DFT results

crystal, space group, case, functional, remark, result
Ti3Cu2AgS8 (titanium copper silver sulfide), R-3m, -, PBEsol+DMFT, -, largest lasting moment of a d shell in the paramagnet 0.056 μB; largest instantaneous moment of a d shell 1.472 μB; mass enhancement of the quasiparticles 1.058
K2MnSe2, Ibam, -, PBEsol+DMFT, not the ground state, largest lasting moment of a d shell in the paramagnet 4.768 μB; largest instantaneous moment of a d shell 4.792 μB
Cu2MoCl6 (copper molybdenum chloride), R-3, "sheet, number of layers: 1", PBEsol+DMFT, -, largest lasting moment of a d shell in the paramagnet 2.229 μB; largest instantaneous moment of a d shell 2.628 μB
YNi4Sb2 (yttrium nickel antimonide), P4_2/mnm, -, PBEsol+DMFT, -, largest lasting moment of a d shell in the paramagnet 0.113 μB; largest instantaneous moment of a d shell 0.982 μB; mass enhancement of the quasiparticles 1.519
Rh4CoAl5, P4/mmm, "(110) surface, 8.3 Å film", PBEsol+DMFT, -, largest lasting moment of a d shell in the paramagnet 0.374 μB; largest instantaneous moment of a d shell 1.420 μB; mass enhancement of the quasiparticles 1.276
FeCo4Ge (iron cobalt germanide), C2/m, "(100) facet, 14.9 Å slab", PBEsol+DMFT, -, largest lasting moment of a d shell in the paramagnet 1.726 μB; largest instantaneous moment of a d shell 2.309 μB; mass enhancement of the quasiparticles 2.465
χ-WCo3, -, "As_W center, 1 out of 6", PBEsol+DMFT, -, largest lasting moment of a d shell in the paramagnet 0.231 μB; largest instantaneous moment of a d shell 1.457 μB
Fe12Co3Ni intermetallic, Pm-3m, -, PBEsol+DMFT, -, largest lasting moment of a d shell in the paramagnet 2.018 μB; largest instantaneous moment of a d shell 2.455 μB
MnAl6 intermetallic, Cmcm, -, PBEsol+DMFT, -, largest lasting moment of a d shell in the paramagnet 0.224 μB; largest instantaneous moment of a d shell 1.889 μB
Fe3Al2 intermetallic, Fdd2, "(010) facet, 6.1 Å slab", PBEsol+DMFT, -, largest lasting moment of a d shell in the paramagnet 1.974 μB; largest instantaneous moment of a d shell 2.405 μB
tetragonal zircon BiVO4, I4_1/amd, "Co_Bi center, doped with 12.5% cobalt", PBEsol+DMFT, -, largest lasting moment of a d shell in the paramagnet 3.754 μB; largest instantaneous moment of a d shell 3.786 μB
orthorhombic CuGeO3, Pmma, "As substituting for Ge, 1 in 8", PBEsol+DMFT, not the ground state, largest lasting moment of a d shell in the paramagnet 0.849 μB; largest instantaneous moment of a d shell 0.941 μB